Simulation summary

When Zn2Hf2BiSb (Imma) is calculated with r²SCAN, the density is 10.46 g/cm3, the average distance from each atom to its closest neighbor is 2.821 angstrom, the length of lattice vector a is 6.130 angstrom, the length of lattice vector b is 6.131 angstrom, the length of lattice vector c is 13.83 angstrom and the mean separation ⟨d⟩ between bismuth and its 9 closest neighbors is 3.053 angstrom.
When CdI₂Cl (C2, #5) is calculated with GGA-PBEsol, the mean atomic volume is 39.9 Å^3/atom.
When CoNi2Ru (I4/mmm) is calculated with GGA-PBEsol (remark: doubtful: two programs disagree under PBEsol), the excess enthalpy over a mechanical mixture of P4/mmm CoNi₃ and P4/mmm CoRu₃ is 78.32 meV per atom.
When ZrPb₂S₃Se₃ (P3m1, #156) is calculated with DFT-LDA, the N(E) within ~0.2 eV of EF is 0.228 states/eV per atom.
We ran AM05 on ZrCoBi (F-43m, #216) and found that its mean atomic volume is 19.3 Å^3/atom.
When Cd₂MgSeTe₂ (Imm2, #44) is calculated with PET-OMAD-S (machine-learned potential) (remark: without LO-TO splitting), the highest-frequency Γ mode without LO–TO splitting is 261 1/cm.
When Pd₂Si₃ (P6₃/mmc, #194) is calculated with r2SCAN+rVV10, the formation enthalpy is -0.27 eV/atom.
When ordered Mg₀.₅Hg₀.₅SnAs₂ (I-4, #82) is calculated with SCAN (remark: doubtful: it includes the strain energy of another functional's geometry), the formation enthalpy is -0.19 eV/atom.